Computed values

[HSEsol] (112̄0) CaZn surface [R3̄m], 4.3-Å-thick slab: work function = 3.01 eV
[PBEsol] (010) YAsSe surface [Pnma], 9.6-Å-thick slab: work function = 4.68 eV
[LDA] (010) Y₂Ni₂Sn surface [Immm], 5.6-Å-thick slab: work function = 4.02 eV
[r2SCAN] (311) Pd₃In surface [Pm3̄m], 4.8-Å-thick slab: work function = 4.59 eV
[LDA] (100) Mg₅HfAu₆ surface [C2/m], 13.9-Å-thick slab: work function = 4.34 eV
[PBEsol] ZrTi5C6 [C2/m], (010) surface, 13.9 Å film: work function = 4.10 eV
[PBEsol] LaRhPdP2 [P4/nmm], (100) surface, 8.4 Å film: work function = 4.09 eV
[r2SCAN+SOC] (001) BaIr₂ surface [P4₃32], 10.0-Å-thick slab: work function = 3.33 eV
[r2SCAN+D3(BJ)+SOC] (110) Cu₃BiSe₄ surface [Pmn2₁], 10.4-Å-thick slab: work function = 5.05 eV
[r2SCAN] (010) MnFe₇ surface [Cmmm], 3.9-Å-thick slab (remark: doubtful): work function = 4.73 eV
[HSE06] Sc2ZrPd3 [P4/mmm], (110) surface, 4.6 Å film: work function = 3.47 eV
[vdW-DF] CaIr₂GaSi, film with its surfaces parallel to the (100) planes, approximately 8 Å thick, indexed in the ordered unit cell, with La on the outermost Ca sites: work function = 3.76 eV
[r2SCAN] (001) LaRhBN surface [P4/nmm], 22.4-Å-thick slab: work function = 1.78 eV
[HSE06] (100) HfAuAg surface [P4/nmm], 8.6-Å-thick slab: work function = 3.61 eV
[PBEsol] (100) Sr₂Ag₂Ga surface [C2/c], 5.0-Å-thick slab: work function = 2.49 eV
[HSE03] (110) HfRhPdSn surface [F4̄3m], 6.9-Å-thick slab: work function = 4.12 eV
[HSE06] (100) Mg₈Bi surface [I4/mmm], 19.4-Å-thick slab: work function = 3.44 eV
[optB88-vdW] Fe₁₀Si, film with its surfaces parallel to the (100) planes, about 10 Å thick, with nickel in place of the outermost iron: work function = 4.25 eV
[r2SCAN] (100) CaCoSi surface [P4/nmm], 9.7-Å-thick slab: work function = 3.33 eV
[optPBE-vdW] (110) CrCo₅Ga₄ surface [P4/mmm], 8.0-Å-thick slab: work function = 4.93 eV
[PBEsol] Y₅PdTe₄, film with its surfaces parallel to the (110) planes, approximately 13 Å thick, indexed in the ordered unit cell, with S on the outermost Te sites: work function = 3.02 eV
[HSE06] ordered SnS₁.₅Te₀.₅, tin-site niobium (Nb_Sn) (next to 4 S and 2 Te) in a sheet, 1 out of 12: work function = 5.61 eV
[optB88-vdW] Sc3NiZn2 [Cmmm], (010) surface, 6.9 Å film: work function = 3.42 eV
[WC] (101̄0) Sc₃PdAl₃Si₂ surface [P6̄2m], 11.4-Å-thick slab: work function = 2.95 eV